Calculated properties

With DFT-PBEsol, we obtain for cubic WMn2Be (Fm-3m, no. 225) a magnetic moment per atom of 0.5 μB per atom.

With the study of a defect (r²SCAN, against HSE06's band edges), we obtain for N on O's site in BiRhWO6 (P3) a defect formation enthalpy at mid-gap E_F under the growth conditions most favourable to the defect of 2.74 eV.

With r²SCAN+rVV10, we obtain for monoclinic Cs2Ge2SiO7 (C2, no. 5) a magnetic moment per atom of 0.0 μB per atom.

Calculations on trigonal CoPdPt(0001) surface (P3m1, no. 156) (slab: large) with DFT-r2SCAN yield a meta-GGA (r2SCAN) adsorption energy for *O of 1.96 eV.

With DFT-PBEsol, we obtain for Ca4ScGa2AlO10 (P21/c) a magnetic moment per atom of 0.0 μB per atom.

Calculations on monoclinic GdY16ScGa6O36 (Cm, no. 8) with DFT-r2SCAN yield a B_0 of 150 GPa.

Calculations on the (0001) surface of LiCu2P (P-3m1) (slab: large) with DFT-r2SCAN yield a meta-GGA (r2SCAN) adsorption energy for *H of 0.11 eV, a CO adsorption energy using the regularized-restored SCAN (r²SCAN) functional of -0.38 eV and a r²SCAN adsorption energy difference ΔE_H − ΔE_CO of 0.49 eV.

Calculations on triclinic Fe4SnSe9 (P-1, no. 2) with r²SCAN+rVV10 yield a volume of 18 A^3/atom.

Calculations on TlMgF3 (R-3m) with DFT-r2SCAN yield a magnetic moment per atom of 0.0 μB per atom.

Calculations on monoclinic TmLuO2(O2) (P21/m, no. 11) with DFT-r2SCAN (remark: 4f levels left out) yield a computed minimum direct energy gap of 4.38 eV.

Calculations on Sr2BeTiO5 (Imma) with DFT-r2SCAN yield a B_0 of 150 GPa.

Calculations on Pt19Ag6Au5B4 (Cm) with DFT-r2SCAN yield a ρ of 17.45 g/cm^3, a formation energy with respect to competing phases of 34 meV atom⁻¹, an E_coh of 5.04 eV per atom and a N(E_F) of 0.36 per eV per atom.

With r²SCAN+rVV10, we obtain for LiNbO3-type MgSnO3 a ΔH_f of -2.4 eV per atom.

With DFT-r2SCAN, we obtain for monoclinic CuGaSiTe2Se2 (C2, no. 5) a r2SCAN electronic dielectric constant of 8.91.

With DFT-r2SCAN, we obtain for the (001) surface of Ca2MgMoO6 (P21/c) an E_surf of 1.3 J m-2.

With DFT-r2SCAN, we obtain for rhombohedral Li2Mg2O3 (R-3m, no. 166) a hole self-trapping energy of 0.48 eV and a position of the hole polaron level relative to the valence band edge of 1.54 eV.